First-principles data

1. FeCr2SeS3 (Cm), at 300 K: DFT-r2SCAN lattice thermal conductivity within one 100 nm grain (a) 1.5 W/(m K), lattice thermal conductivity within one 100 nm grain (b) 3.2 W/(m K), lattice thermal conductivity within one 100 nm grain (c) 2.2 W/(m K)
2. Au2BaGeSSe3 (P1, #1), calculated at 300 K: r2SCAN+rVV10 lattice thermal conductivity within one 100 nm grain (a) 1.1 W/(m K), lattice thermal conductivity within one 100 nm grain (b) 0.67 W/(m K), lattice thermal conductivity within one 100 nm grain (c) 0.72 W/(m K)
3. NiO6Sr3Zn (R-3c, #167), calculated at 600 K: r2SCAN+U lattice thermal conductivity within one 100 nm grain (a) 1.8 W/(m K), lattice thermal conductivity within one 100 nm grain (b) 1.8 W/(m K), lattice thermal conductivity within one 100 nm grain (c) 2.6 W/(m K)
4. LaIrO3 (Pnma), at 300 K: DFT-r2SCAN lattice thermal conductivity within one 100 nm grain (a) 5.3 W/(m K), lattice thermal conductivity within one 100 nm grain (b) 4.4 W/(m K), lattice thermal conductivity within one 100 nm grain (c) 4.3 W/(m K)
5. AsBaMgSbSr (Cmc21, #36), calculated at 300 K: r2SCAN+rVV10 lattice thermal conductivity within one 100 nm grain (a) 2.0 W/(m K), lattice thermal conductivity within one 100 nm grain (b) 0.90 W/(m K), lattice thermal conductivity within one 100 nm grain (c) 1.6 W/(m K)
6. Ba3O6RhSr (R-3c, #167), calculated at 300 K: DFT-r2SCAN lattice thermal conductivity within one 100 nm grain (a) 2.3 W/(m K), lattice thermal conductivity within one 100 nm grain (b) 2.3 W/(m K), lattice thermal conductivity within one 100 nm grain (c) 3.6 W/(m K)
7. CaCdP2Sr (Cmc21, #36), calculated at 300 K: r2SCAN+rVV10 lattice thermal conductivity within one 100 nm grain (a) 2.5 W/(m K), lattice thermal conductivity within one 100 nm grain (b) 1.3 W/(m K), lattice thermal conductivity within one 100 nm grain (c) 1.5 W/(m K)
8. Al2MgSe3Te (P1, #1), calculated at 600 K: r2SCAN+rVV10 lattice thermal conductivity within one 100 nm grain (a) 2.0 W/(m K), lattice thermal conductivity within one 100 nm grain (b) 2.1 W/(m K), lattice thermal conductivity within one 100 nm grain (c) 2.6 W/(m K)
9. CrCu2O4Sc (P-3m1, #164), calculated at 300 K: r2SCAN+U lattice thermal conductivity within one 100 nm grain (a) 15 W/(m K), lattice thermal conductivity within one 100 nm grain (b) 15 W/(m K), lattice thermal conductivity within one 100 nm grain (c) 19 W/(m K)
10. AsBiCa3 (Pmmn, #59), calculated at 300 K: r2SCAN+rVV10 lattice thermal conductivity within one 100 nm grain (a) 0.85 W/(m K), lattice thermal conductivity within one 100 nm grain (b) 0.90 W/(m K), lattice thermal conductivity within one 100 nm grain (c) 0.52 W/(m K)
11. Ba2O2S2Si (P21/m, #11), calculated at 300 K: DFT-r2SCAN lattice thermal conductivity within one 100 nm grain (a) 1.2 W/(m K), lattice thermal conductivity within one 100 nm grain (b) 2.4 W/(m K), lattice thermal conductivity within one 100 nm grain (c) 1.3 W/(m K)
12. Al10O16Zn (R3m, #160), calculated at 300 K: DFT-r2SCAN lattice thermal conductivity within one 100 nm grain (a) 13 W/(m K), lattice thermal conductivity within one 100 nm grain (b) 13 W/(m K), lattice thermal conductivity within one 100 nm grain (c) 8.0 W/(m K)